First-principles data

LC-ωPBE-D3(BJ)/SMD//B3LYP-D4 predicts that Si-Br bond cleavage in SiH2(SiH3)-Br (cluster model of halogen-etched Si) by aqueous HF2⁻ (3 added explicit waters, c(etchant) = 1 mol/L, along the associative path) (remark: this method missed its lab check; the change with temperature is unreliable; rough, as its top isn't a saddle) has a log10(k_Eyring/s⁻¹) per bond at 80 °C with 1 mol/L etchant of 6.7.

LC-ωPBE-D3(BJ)/SMD//B3LYP-D4 predicts that H2SO4 attack on a Ga(OH)2(H2O)-NHGa(OH)2(H2O) cluster representing GaN with Ga–N bond rupture in aqueous medium (3 additional explicit water molecules, 1 M preassociated etchant, incoming ligand binds to the metal first) (remark: this method missed its lab check; the change with temperature is unreliable; the metal has fewer neighbors than in many solids, so may react far more easily than its film; the metal may hold too few waters; ωB97M-V's barriers on metals are below measured ones; forms with a further bridge, which can be much lower, were left out) has a log10 k (Eyring, per bond, k in s⁻¹, 80 °C, 1 M preassociated etchant) of 2.9 and a log10 k (Eyring, per bond, k in s⁻¹, 160 °C, 1 M preassociated etchant) of 4.9.

PBE0-D3(BJ)/SMD//B3LYP-D4 predicts that HF2⁻ attack on an Y(OH)2(H2O)-OY(OH)2(H2O) cluster representing Y2O3 with Y–O bond rupture in aqueous medium (plus 3 explicit H2O, etchant conc. 1 M, route beginning with attachment of the incoming group to the metal) (remark: this method missed its lab check; the change with temperature is unreliable; the metal has fewer neighbors than in many solids, so may react far more easily than its film; the metal may hold too few waters; ωB97M-V's barriers on metals are below measured ones; forms with a further bridge, which can be much lower, were left out) has a log10(k_Eyring/s⁻¹) per bond at 80 °C with 1 mol/L etchant of 7.3.

r2SCAN-D4/SMD//B3LYP-D4 predicts that the aqueous cleavage of the Si-O bond of Si(OH)3-OCH3 (a cluster model of deposited SiO2) by HF with H3O⁺ (extra explicit H2O: 3, etchant: 1 mol/L, preassociated, mechanism: associative) (remark: this method missed its lab check; the change with temperature is unreliable) has a log10 k (Eyring, per bond, k in s⁻¹, 80 °C, 1 M preassociated etchant) of 3.7.